First-principles data

crystal; system; functional; remark; result
gaseous Bi(NMe2)3; name: tris(dimethylamido)bismuth; ωB97M-V//ωB97X-D3(BJ); not checked against measurements; "vertical ionization potential 7.37 eV; IE_ad 6.89 eV; EA_ad 0.15 eV; anion vertical detachment energy 1.77 eV"
gaseous Ru(OAc)2; name: bis(acetato)ruthenium; PBE0-D3(BJ)//ωB97X-D3(BJ); not checked against measurements; "vertical ionization potential 8.01 eV; IE_ad 7.77 eV; vertical EA 0.87 eV; EA_ad 0.95 eV; anion vertical detachment energy 1.07 eV"
gaseous InF2; name: indium difluoride; PBE0-D3(BJ)//ωB97X-D3(BJ); not checked against measurements; "vertical ionization potential 10.14 eV; IE_ad 9.04 eV; vertical EA 2.66 eV; EA_ad 3.06 eV; anion vertical detachment energy 3.40 eV"
gaseous Zn(OSiH3); name: (siloxo)zinc; r2SCAN-D4//ωB97X-D3(BJ); not checked against measurements; "vertical ionization potential 9.07 eV; vertical EA 1.83 eV; EA_ad 2.05 eV; anion vertical detachment energy 2.46 eV"
gaseous Rh(CO)3(NO); name: tricarbonyl(nitrosyl)rhodium; B2GP-PLYP-D3(BJ)//ωB97X-D3(BJ); "not checked against measurements; the double hybrid and the other functionals disagree; spin-contaminated; an electronic state is unsure"; vertical ionization potential 10.26 eV
gaseous GeHMe3; name: trimethylgermane; PBE0-D3(BJ)//ωB97X-D3(BJ); not checked against measurements; "vertical ionization potential 10.17 eV; IE_ad 9.17 eV"
gaseous AlCl2(hfac); name: dichloro(hexafluoroacetylacetonato)aluminium; r2SCAN-D4//ωB97X-D3(BJ); not checked against measurements; "vertical ionization potential 10.30 eV; IE_ad 10.25 eV; vertical EA 2.33 eV; EA_ad 2.97 eV; anion vertical detachment energy 3.36 eV"
gaseous TeI4; name: tellurium tetraiodide; PBE0-D3(BJ)//ωB97X-D3(BJ); not checked against measurements; "vertical ionization potential 8.34 eV; ionization energy (adiabatic, cation rearranged) 7.94 eV; EA_ad 3.66 eV"
gaseous Hf(NMe2)2(OMe); name: bis(dimethylamido)(methoxo)hafnium; PBE0-D3(BJ)//ωB97X-D3(BJ); not checked against measurements; "vertical ionization potential 5.72 eV; IE_ad 5.47 eV; vertical EA 0.08 eV; EA_ad 0.13 eV; anion vertical detachment energy 0.28 eV"
gaseous MoOCl(OMe); name: chloro(methoxo)oxomolybdenum; CCSD(T)//ωB97X-D3(BJ); not checked against measurements; "vertical ionization potential 8.46 eV; IE_ad 8.13 eV; vertical EA 1.39 eV; EA_ad 1.57 eV; anion vertical detachment energy 1.69 eV"
gaseous As(OEt); name: ethoxoarsenic; B2GP-PLYP-D3(BJ)//ωB97X-D3(BJ); not checked against measurements; "vertical ionization potential 8.05 eV; IE_ad 7.77 eV; vertical EA 0.67 eV; EA_ad 0.80 eV; anion vertical detachment energy 0.88 eV"
gaseous Mo(PF3)3; name: tris(trifluorophosphine)molybdenum; PBE0-D3(BJ)//ωB97X-D3(BJ); not checked against measurements; "vertical ionization potential 8.80 eV; IE_ad 8.10 eV; vertical EA 1.53 eV; EA_ad 1.73 eV; anion vertical detachment energy 2.10 eV"